transition-state theory on rev-vdW-DF2//r²SCAN+rVV10 (no better than guessing on published processes) predicts that the initial uptake of bis(ethylbenzene)molybdenum after the inhibitor pyridine (100 Pa; a full layer wherever it stays) on uncovered TiN(100) compared with amorphous Al2O3 having an OH density of 7.2 nm⁻² (partial pressure of the precursor: 10 Pa) (remark: this method missed its lab check on sticking probabilities; first steps on ideal surfaces, not a film's selectivity; one patch of a glass that a learned potential made; the limits are for a further step that takes 1 s or no time; the slab has a lower form; this approach missed its lab check on selectivity; uptake on Al2O3 may be too low; uptake on TiN(100) is rough) has a lower limit of log10(uptake rate on TiN(100) / uptake rate on Al2O3) at 250 °C of -14.3, a lower limit of log10(uptake rate on TiN(100) / uptake rate on Al2O3) at 350 °C of -11.9, a log10 of the TiN(100)/Al2O3 uptake rate ratio, upper limit, at 250 °C of -10.9 and a log10 of the TiN(100)/Al2O3 uptake rate ratio, upper limit, at 350 °C of -6.8.